DFT results

r2SCAN+D3(BJ)-ATM run on monoclinic La₃Lu₃Bi₂O₆ (Cm, #8) finished: ΔE_mix vs. C2/m La₃BiO₃ and C2/m Lu₃BiO₃ = 38.14 meV per atom